Computed values

Within PBE+D3(BJ), MoSSe [P-6m2] (-2.4% strain along [1-100], no Poisson relaxation) is found to have an E(ε) − E(0) of 7.611 meV atom⁻¹ and a σ (uniaxial, tension positive) of -5.433 GPa.

Within PBE+D3(BJ), 3R-MoSe2 [R3m] (-2% isotropic strain within the (0001) plane) is found to have an E(ε) − E(0) of 11.45 meV atom⁻¹ and an average in-plane stress (tensile positive) of -4.675 GPa.

Within MACE-MPA-0 (machine-learned potential), monoclinic SnCu2S3 (-0.8% isotropic strain within the (100) plane) is found to have an E(ε) − E(0) of 1.003 meV atom⁻¹ and an average in-plane stress (tensile positive) of -0.995 GPa.

Within DFT-PBE, GeSi2O6 [C2] (uniaxial strain ∥ [001]: -1.6%) is found to have an E(ε) − E(0) of 1.099 meV atom⁻¹ and a σ (uniaxial, tension positive) of -1.373 GPa.